Relaxed structures from a DFT study of Ta on W's site at the 1/2⟨111⟩ 71° mixed dislocation in W (Im-3m)

They can include metastable forms and reference structures, such as a clean host or a free molecule. Learned potentials proposed many of the starting structures, and made any amorphous part.

The defect in the dipole's cell (TaW608), relaxed in PBEsol with the first 420 atoms held:
609
Lattice="37.532 0 -0.4553 1.2473 31.2353 0.4388 0 0 8.1959" pbc="T T T"
W 36.922 8.81 -0.157
W 33.022 10.916 -0.154
W 36.726 13.341 -0.213
W 33.29 2.059 -0.055
W 29.279 4.149 -0.1
W 21.42 4.219 -0.142
W 37.208 4.397 -0.07
W 25.363 6.362 -0.116
W 33.159 6.452 -0.11
W 17.566 6.561 -0.118
W 29.231 8.595 -0.12
W 21.526 8.669 -0.101
W 25.385 10.83 -0.106
W 17.797 11.057 -0.054
W 29.192 13.066 -0.135
W 21.614 13.177 -0.065
W 37.399 0.061 0.01
W 13.908 8.953 -0.039
W 6.756 9.249 0.12
W 10.371 11.446 0.058
W 6.653 13.708 0.131
W 2.994 11.273 0.212
W 3.523 6.744 0.343
W 3.838 2.419 0.469
W 7.911 0.322 0.568
W 7.907 4.784 0.565
W 15.943 0.062 0.672
W 11.978 2.424 0.666
W 35.546 11.012 0.735
W 35.432 15.554 0.689
W 24.043 4.155 0.781
W 31.907 4.207 0.823
W 16.131 4.413 0.751
W 27.957 6.356 0.797
W 20.171 6.474 0.792
W 35.771 6.537 0.798
W 12.288 6.76 0.789
W 24.091 8.611 0.802
W 31.803 8.641 0.783
W 16.423 8.842 0.838
W 27.934 10.818 0.79
W 20.313 10.959 0.836
W 24.13 13.098 0.822
W 31.718 13.124 0.751
W 35.968 2.169 0.872
W 12.826 11.303 0.92
W 16.62 13.393 0.892
W 16.709 17.959 0.935
W 9.076 9.259 1.008
W 9.16 13.718 0.997
W 12.926 15.843 0.955
W 9.161 18.182 1.005
W 5.337 20.39 1.029
W 12.977 20.359 0.983
W 1.452 22.523 1.033
W 9.16 22.655 1.008
W 13.052 24.835 1.013
W 5.264 24.85 1.003
W 1.271 26.945 0.972
W 9.16 27.111 1.008
W 5.193 29.272 0.968
W 13.122 29.267 1.047
W 5.451 11.428 1.072
W 1.678 13.475 1.123
W 5.385 15.907 1.051
W 1.591 18.018 1.079
W 1.912 8.925 1.174
W 2.36 4.516 1.311
W 6.277 6.861 1.318
W 2.561 0.18 1.399
W 6.558 2.53 1.437
W 37.383 29.07 1.386
W 10.575 0.283 1.526
W 37.806 20.226 1.523
W 37.581 24.701 1.46
W 14.682 2.297 1.61
W 10.719 4.663 1.593
W 34.229 13.221 1.635
W 37.92 15.684 1.569
W 26.66 4.128 1.707
W 18.784 4.309 1.671
W 34.549 4.293 1.742
W 22.768 6.404 1.702
W 30.556 6.389 1.712
W 14.949 6.658 1.708
W 26.66 8.584 1.707
W 18.968 8.748 1.732
W 34.368 8.715 1.682
W 30.483 10.849 1.685
W 22.843 10.88 1.731
W 26.659 13.057 1.709
W 11.452 9.096 1.848
W 15.3 11.17 1.795
W 19.111 13.28 1.779
W 15.421 15.735 1.838
W 7.911 11.514 1.931
W 11.654 13.638 1.864
W 7.902 15.95 1.929
W 11.69 18.141 1.892
W 15.507 20.279 1.878
W 7.886 20.421 1.924
W 4.017 22.598 1.932
W 11.729 22.629 1.912
W 7.863 24.883 1.917
W 3.912 27.032 1.891
W 11.777 27.084 1.933
W 7.839 29.327 1.903
W 4.376 9.074 2.019
W 4.16 13.613 1.998
W 4.102 18.114 1.963
W 15.78 29.173 1.978
W 0.517 11.131 2.072
W 0.861 6.637 2.158
W 35.952 31.177 2.249
W 5.245 0.282 2.342
W 1.129 2.289 2.257
W 5.096 4.655 2.27
W 9.261 2.533 2.429
W 13.256 0.18 2.469
W 17.369 2.176 2.541
W 9.531 6.867 2.54
W 36.726 13.341 2.519
W 32.94 15.429 2.542
W 36.627 17.897 2.471
W 29.279 4.149 2.632
W 21.42 4.219 2.59
W 13.451 4.529 2.555
W 25.363 6.362 2.616
W 33.159 6.452 2.622
W 17.566 6.561 2.614
W 29.231 8.595 2.612
W 21.526 8.669 2.631
W 36.922 8.81 2.575
W 25.385 10.83 2.626
W 33.022 10.916 2.578
W 29.192 13.066 2.597
W 37.399 0.061 2.742
W 33.29 2.059 2.677
W 37.208 4.397 2.662
W 13.908 8.953 2.693
W 17.797 11.057 2.678
W 21.614 13.177 2.667
W 14.137 13.515 2.74
W 17.91 15.619 2.723
W 10.371 11.446 2.79
W 10.42 15.925 2.807
W 14.206 18.062 2.78
W 6.628 18.173 2.849
W 10.435 20.409 2.82
W 6.588 22.644 2.835
W 14.294 22.57 2.815
W 2.66 24.786 2.824
W 10.456 24.877 2.831
W 6.541 27.09 2.815
W 2.529 29.18 2.769
W 10.478 29.326 2.844
W 6.756 9.249 2.852
W 2.994 11.273 2.944
W 6.653 13.708 2.863
W 2.88 15.809 2.904
W 2.798 20.323 2.869
W 14.401 27.02 2.856
W 3.523 6.744 3.075
W 3.838 2.419 3.201
W 7.911 0.322 3.3
W 7.907 4.784 3.297
W 15.943 0.062 3.404
W 11.978 2.424 3.398
W 35.432 15.554 3.421
W 24.043 4.155 3.513
W 16.131 4.413 3.483
W 27.957 6.356 3.529
W 20.171 6.474 3.524
W 35.771 6.537 3.53
W 12.288 6.76 3.521
W 24.091 8.611 3.534
W 31.803 8.641 3.515
W 27.934 10.818 3.522
W 35.546 11.012 3.467
W 31.718 13.124 3.483
W 35.968 2.169 3.604
W 31.907 4.207 3.555
W 16.423 8.842 3.57
W 20.313 10.959 3.568
W 24.13 13.098 3.554
W 16.62 13.393 3.624
W 9.076 9.259 3.741
W 12.826 11.303 3.652
W 9.16 13.718 3.729
W 12.926 15.843 3.687
W 16.709 17.959 3.667
W 9.161 18.182 3.737
W 12.977 20.359 3.715
W 9.16 22.655 3.74
W 13.052 24.835 3.745
W 5.264 24.85 3.735
W 1.271 26.945 3.704
W 9.16 27.111 3.74
W 5.193 29.272 3.7
W 5.451 11.428 3.804
W 5.385 15.907 3.783
W 1.591 18.018 3.811
W 5.337 20.39 3.761
W 1.452 22.523 3.765
W 13.122 29.267 3.779
W 1.912 8.925 3.906
W 1.678 13.475 3.855
W 2.36 4.516 4.043
W 6.277 6.861 4.05
W 2.561 0.18 4.131
W 37.383 29.07 4.118
W 6.558 2.53 4.169
W 37.581 24.701 4.192
W 10.576 0.283 4.258
W 14.682 2.297 4.342
W 10.719 4.663 4.325
W 37.92 15.684 4.301
W 37.806 20.226 4.255
W 26.66 4.128 4.439
W 18.784 4.309 4.403
W 22.768 6.404 4.434
W 30.556 6.389 4.444
W 14.949 6.658 4.44
W 26.66 8.584 4.439
W 34.368 8.715 4.414
W 30.483 10.849 4.417
W 26.659 13.057 4.441
W 34.229 13.221 4.367
W 34.549 4.293 4.474
W 18.968 8.748 4.464
W 22.843 10.88 4.463
W 15.3 11.17 4.526
W 19.111 13.28 4.511
W 11.452 9.096 4.58
W 11.655 13.638 4.596
W 15.421 15.735 4.57
W 11.69 18.141 4.624
W 15.507 20.279 4.61
W 11.729 22.629 4.644
W 7.863 24.883 4.649
W 3.912 27.032 4.623
W 7.839 29.327 4.635
W 7.911 11.514 4.663
W 4.16 13.613 4.73
W 7.902 15.95 4.661
W 4.102 18.114 4.695
W 7.886 20.421 4.656
W 4.017 22.598 4.664
W 11.777 27.084 4.665
W 15.78 29.173 4.71
W 4.376 9.074 4.751
W 0.517 11.131 4.804
W 0.861 6.637 4.89
W 1.129 2.289 4.989
W 5.096 4.655 5.002
W 35.952 31.177 4.981
W 5.245 0.282 5.074
W 13.256 0.18 5.201
W 9.261 2.533 5.161
W 36.627 17.897 5.203
W 17.369 2.176 5.273
W 21.42 4.219 5.322
W 13.451 4.529 5.287
W 25.363 6.362 5.348
W 17.566 6.561 5.346
W 9.53 6.866 5.272
W 29.231 8.595 5.344
W 36.922 8.81 5.307
W 33.022 10.916 5.31
W 29.192 13.066 5.329
W 36.726 13.341 5.251
W 32.94 15.429 5.274
W 33.29 2.059 5.409
W 29.279 4.149 5.364
W 37.207 4.397 5.394
W 33.159 6.452 5.354
W 21.526 8.669 5.363
W 13.908 8.953 5.425
W 25.385 10.83 5.358
W 17.797 11.057 5.41
W 21.614 13.177 5.399
W 37.399 0.061 5.474
W 10.371 11.446 5.522
W 14.137 13.515 5.472
W 17.91 15.619 5.455
W 10.42 15.925 5.539
W 14.206 18.062 5.511
W 14.294 22.57 5.547
W 6.541 27.09 5.547
W 2.529 29.18 5.501
W 6.756 9.249 5.584
W 6.653 13.708 5.595
W 2.88 15.809 5.636
W 6.628 18.173 5.581
W 2.798 20.323 5.601
W 10.435 20.409 5.552
W 6.588 22.644 5.567
W 2.66 24.786 5.556
W 10.456 24.877 5.563
W 14.401 27.02 5.588
W 10.478 29.326 5.576
W 2.994 11.273 5.676
W 3.523 6.744 5.807
W 3.838 2.419 5.933
W 7.911 0.322 6.032
W 7.907 4.784 6.029
W 15.943 0.062 6.136
W 11.978 2.424 6.13
W 24.043 4.155 6.245
W 16.131 4.413 6.215
W 31.803 8.641 6.246
W 35.546 11.012 6.199
W 31.718 13.124 6.215
W 35.432 15.554 6.153
W 35.968 2.169 6.336
W 31.907 4.207 6.287
W 27.957 6.356 6.261
W 20.171 6.474 6.256
W 35.771 6.537 6.262
W 12.288 6.76 6.253
W 24.091 8.611 6.266
W 16.423 8.842 6.302
W 27.934 10.818 6.254
W 20.313 10.959 6.3
W 24.13 13.098 6.286
W 12.826 11.303 6.384
W 16.62 13.393 6.356
W 12.926 15.843 6.419
W 16.709 17.959 6.399
W 12.977 20.359 6.447
W 1.271 26.945 6.436
W 5.193 29.272 6.432
W 9.076 9.26 6.472
W 5.451 11.428 6.536
W 9.16 13.718 6.46
W 5.385 15.907 6.515
W 1.591 18.018 6.543
W 9.161 18.182 6.469
W 5.337 20.39 6.493
W 1.452 22.523 6.497
W 9.16 22.655 6.472
W 13.052 24.835 6.477
W 5.264 24.85 6.467
W 9.16 27.111 6.472
W 13.122 29.267 6.511
W 1.912 8.925 6.638
W 1.678 13.475 6.587
W 2.36 4.516 6.775
W 6.277 6.861 6.782
W 2.561 0.18 6.863
W 6.558 2.53 6.901
W 37.581 24.701 6.924
W 37.383 29.07 6.85
W 10.575 0.283 6.99
W 37.92 15.684 7.033
W 37.806 20.226 6.987
W 14.682 2.297 7.074
W 18.784 4.309 7.135
W 10.719 4.663 7.057
W 34.368 8.715 7.146
W 30.483 10.849 7.149
W 34.229 13.221 7.099
W 26.66 4.128 7.171
W 34.549 4.293 7.206
W 22.768 6.404 7.166
W 30.556 6.389 7.176
W 14.949 6.658 7.172
W 26.66 8.584 7.171
W 18.968 8.748 7.196
W 22.843 10.88 7.195
W 26.659 13.057 7.173
W 19.111 13.28 7.243
W 11.452 9.096 7.312
W 15.3 11.17 7.259
W 11.654 13.638 7.328
W 15.421 15.735 7.302
W 15.507 20.279 7.342
W 7.911 11.514 7.395
W 7.902 15.95 7.393
W 4.102 18.114 7.427
W 11.69 18.141 7.356
W 7.886 20.421 7.388
W 4.017 22.598 7.396
W 11.729 22.629 7.376
W 7.863 24.883 7.381
W 3.912 27.032 7.355
W 11.777 27.084 7.397
W 15.78 29.173 7.442
W 7.839 29.327 7.367
W 4.376 9.074 7.483
W 0.517 11.131 7.536
W 4.16 13.613 7.462
W 0.861 6.637 7.622
W 1.129 2.289 7.721
W 5.096 4.655 7.734
W 35.952 31.177 7.713
W 5.245 0.282 7.806
W 13.256 0.18 7.933
W 9.261 2.532 7.893
W 36.627 17.897 7.935
W 17.369 2.176 8.005
W 13.451 4.529 8.019
W 9.531 6.866 8.004
W 32.94 15.429 8.006
W 14.137 13.515 8.204
W 17.91 15.619 8.187
W 14.206 18.062 8.244
W 2.529 29.18 8.234
W 10.42 15.925 8.271
W 6.628 18.173 8.313
W 2.798 20.323 8.333
W 10.435 20.409 8.284
W 6.588 22.644 8.299
W 14.294 22.57 8.279
W 2.66 24.786 8.288
W 10.456 24.877 8.295
W 14.401 27.02 8.32
W 6.541 27.09 8.279
W 10.478 29.326 8.308
W 2.88 15.809 8.368
W 25.342 1.914 -0.13
Ta 26.352 24.353 0.179
W 22.368 26.71 0.158
W 22.565 31.058 0.245
W 26.561 28.712 0.286
W 30.733 26.588 0.446
W 30.577 30.959 0.372
W 34.693 28.95 0.457
W 35.303 20.108 0.642
W 34.96 24.602 0.555
W 20.04 2.066 0.736
W 31.661 17.627 0.716
W 31.441 22.168 0.693
W 27.981 1.913 0.811
W 27.919 15.287 0.784
W 24.164 17.596 0.85
W 27.911 19.718 0.783
W 20.399 15.503 0.876
W 20.519 20.068 0.919
W 24.365 22.139 0.868
W 16.852 22.491 0.982
W 20.869 24.58 1.008
W 17.037 26.93 1.043
W 25.101 26.585 1.127
W 21.139 28.942 1.103
W 25.245 30.957 1.188
W 29.269 28.717 1.282
W 33.26 31.061 1.316
W 29.547 24.388 1.397
W 33.463 26.724 1.404
W 33.907 22.314 1.539
W 34.142 17.764 1.59
W 30.368 19.814 1.641
W 22.698 1.972 1.667
W 30.627 1.968 1.747
W 30.436 15.331 1.663
W 26.661 17.516 1.717
W 26.732 21.952 1.712
W 22.893 15.394 1.758
W 19.2 17.846 1.822
W 22.993 19.934 1.794
W 19.397 22.397 1.876
W 23.534 24.479 1.922
W 15.65 24.765 1.923
W 19.689 26.826 1.963
W 23.843 28.813 2.047
W 19.877 31.177 2.042
W 27.91 30.919 2.147
W 27.921 26.464 2.154
W 31.985 28.824 2.247
W 36.145 26.841 2.329
W 36.43 22.428 2.416
W 32.3 24.496 2.371
W 32.825 19.967 2.502
W 25.341 1.913 2.603
W 25.4 15.311 2.639
W 29.168 17.529 2.582
W 29.059 21.997 2.593
W 21.682 17.722 2.705
W 25.447 19.782 2.657
W 18.023 20.182 2.768
W 21.91 22.285 2.755
W 18.254 24.678 2.832
W 26.296 24.372 2.932
W 22.368 26.709 2.891
W 18.452 29.063 2.905
W 26.562 28.71 3.019
W 22.564 31.06 2.977
W 30.577 30.96 3.105
W 30.732 26.589 3.179
W 34.692 28.951 3.189
W 34.96 24.602 3.287
W 31.661 17.627 3.447
W 35.303 20.108 3.374
W 31.441 22.167 3.425
W 27.981 1.913 3.543
W 20.04 2.065 3.468
W 27.919 15.287 3.516
W 27.911 19.719 3.516
W 20.399 15.503 3.608
W 24.164 17.595 3.581
W 24.365 22.14 3.601
W 20.519 20.068 3.651
W 16.852 22.491 3.714
W 20.871 24.581 3.739
W 17.036 26.93 3.775
W 21.138 28.943 3.834
W 25.101 26.581 3.856
W 25.245 30.957 3.92
W 29.265 28.713 4.012
W 33.261 31.061 4.048
W 29.547 24.384 4.128
W 33.462 26.724 4.135
W 34.142 17.764 4.322
W 33.907 22.314 4.271
W 22.698 1.972 4.399
W 30.436 15.331 4.395
W 26.661 17.516 4.449
W 30.368 19.813 4.373
W 26.742 21.96 4.435
W 30.628 1.968 4.479
W 22.893 15.393 4.49
W 22.993 19.933 4.525
W 19.2 17.845 4.554
W 19.397 22.397 4.608
W 23.529 24.479 4.655
W 15.65 24.765 4.655
W 19.689 26.826 4.695
W 23.843 28.814 4.78
W 19.877 31.177 4.774
W 27.918 26.461 4.88
W 27.911 30.918 4.88
W 31.985 28.824 4.979
W 36.43 22.428 5.148
W 32.3 24.495 5.103
W 36.145 26.841 5.062
W 32.825 19.967 5.234
W 25.342 1.913 5.334
W 29.168 17.527 5.313
W 29.062 21.997 5.326
W 25.4 15.312 5.371
W 21.682 17.722 5.437
W 25.444 19.782 5.385
W 18.023 20.182 5.5
W 21.913 22.284 5.485
W 26.298 24.36 5.616
W 18.254 24.678 5.563
W 22.368 26.712 5.621
W 18.452 29.063 5.637
W 26.559 28.71 5.748
W 22.565 31.059 5.709
W 30.578 30.962 5.836
W 30.733 26.588 5.908
W 34.693 28.95 5.921
W 34.96 24.602 6.019
W 35.303 20.108 6.106
W 20.04 2.066 6.2
W 27.919 15.287 6.248
W 31.661 17.627 6.18
W 27.91 19.72 6.246
W 31.441 22.167 6.159
W 27.981 1.913 6.275
W 20.399 15.503 6.34
W 24.164 17.596 6.313
W 24.369 22.146 6.334
W 20.519 20.068 6.383
W 16.852 22.491 6.446
W 20.873 24.58 6.471
W 17.037 26.93 6.507
W 25.105 26.567 6.587
W 21.138 28.943 6.567
W 29.267 28.713 6.744
W 25.245 30.957 6.652
W 33.261 31.061 6.78
W 29.542 24.39 6.859
W 33.462 26.723 6.867
W 33.908 22.314 7.003
W 22.698 1.971 7.131
W 30.436 15.331 7.127
W 34.142 17.764 7.054
W 30.368 19.813 7.105
W 30.628 1.969 7.211
W 22.893 15.394 7.222
W 26.66 17.517 7.181
W 26.744 21.938 7.157
W 19.2 17.845 7.286
W 22.992 19.933 7.257
W 19.397 22.396 7.339
W 23.519 24.477 7.385
W 15.649 24.765 7.387
W 19.69 26.826 7.427
W 23.843 28.814 7.51
W 19.877 31.177 7.506
W 27.939 26.492 7.604
W 27.91 30.919 7.611
W 31.985 28.824 7.71
W 32.302 24.495 7.835
W 36.145 26.841 7.793
W 36.43 22.428 7.88
W 29.168 17.529 8.045
W 32.825 19.967 7.966
W 25.4 15.311 8.103
W 25.444 19.78 8.12
W 29.055 22.002 8.06
W 21.682 17.722 8.169
W 18.023 20.182 8.232
W 21.91 22.283 8.218
W 18.255 24.678 8.295
W 18.452 29.063 8.369
